First-principles data

[DFT (r2SCAN)] Sc2O (No. 141), V_{Sc}[0] center, Sc-rich growth conditions: unrelaxed defect formation energy = 2.33 eV, Δμ_tot = 0.0 μB
[DFT (r2SCAN)] Ti6C5 (No. 12), V_{Ti}[0] center, 8j, frac. coords. 0.24 0.18 0.25, μ_Ti at the Ti-rich limit: unrelaxed defect formation energy = 7.46 eV, Δμ_tot = 0.0 μB
[DFT (r2SCAN)] hcp yttrium (No. 194), V_{Y}[0] center, Y-rich growth conditions: unrelaxed defect formation energy = 2.28 eV, Δμ_tot = -1 μB
[DFT (r2SCAN)] Mn6Ni16P7 (Fm-3m), neutral P vacancy, site 24d at 0 0.25 0.25, P-rich: unrelaxed defect formation energy = 3.48 eV, Δμ_tot = 0.0 μB
[r2SCAN+rVV10] Cd2SeS (I-42d), neutral S vacancy, S-rich: unrelaxed defect formation energy = 3.73 eV, Δμ_tot = 0.0 μB
[DFT (r2SCAN)] WBa2O5 (No. 62), V_{O}[0] center, 4a position, fractional coordinates 0, 0, 0, oxygen-rich environment: unrelaxed defect formation energy = 6.07 eV, Δμ_tot = 0.0 μB
[DFT (r2SCAN)] Pt5Fe4W (No. 123), V_{Pt}[0] center, Wyckoff position 2h (0.5, 0.5, 0.3), in the Pt-rich limit: unrelaxed defect formation energy = 2.48 eV, Δμ_tot = 0.2 μB
[DFT (r2SCAN)] Y5Pd2In4 (Pbam), neutral Y vacancy, site 2a at 0 0 0, Y-rich: unrelaxed defect formation energy = 2.06 eV, Δμ_tot = 0.0 μB
[r2SCAN+rVV10] In2SeS2 (No. 109), V_{In}[0] center, In-rich growth conditions: unrelaxed defect formation energy = 5.68 eV, Δμ_tot = 1 μB
[r2SCAN+rVV10] Y2MoTe3O12 (Pnma), neutral Mo vacancy, Mo-rich: unrelaxed defect formation energy = 17.44 eV, Δμ_tot = 2 μB
[DFT (r2SCAN)] C54 titanium disilicide, V_{Si}[0] center, Si-rich growth conditions: unrelaxed defect formation energy = 2.58 eV, Δμ_tot = 0.0 μB
[r2SCAN+rVV10] GaYBa2S5 (No. 2), V_{Y}[0] center, Y-rich growth conditions: unrelaxed defect formation energy = 10.59 eV, Δμ_tot = 1 μB
[DFT (r2SCAN)] grossite calcium dialuminate, V_{Al}[0] center, at (0.12, 0.44, 0.74), Wyckoff 8f, μ_Al at the Al-rich limit: unrelaxed defect formation energy = 14.11 eV, Δμ_tot = 1 μB
[DFT (r2SCAN)] zircon-type lanthanum vanadate, Va_{V}[0] center, V-rich growth conditions: unrelaxed defect formation energy = 17.70 eV, Δμ_tot = 1 μB
[DFT (r2SCAN)] In2CuAgS4 (No. 82), V_{In}[0] center, 2b position, fractional coordinates (0, 0, 0.5), indium-rich conditions: unrelaxed defect formation energy = 4.28 eV
[DFT (r2SCAN)] GaCr3N (No. 115), V_{Ga}[0] center, Ga-rich growth conditions: unrelaxed defect formation energy = 1.83 eV, Δμ_tot = 0.0 μB